{"compound": "VCo₂Ni (0001)", "space_group": "R3̄m", "system": "17.9 Å film", "method": "r²SCAN", "remark": "doubtful", "electronic density of states near the Fermi level (within about 0.2 eV) [states/eV per atom]": 0.658, "spin polarization near EF [%]": -63.00, "largest local magnetic moment (spin contribution) [μ_B]": 1.886}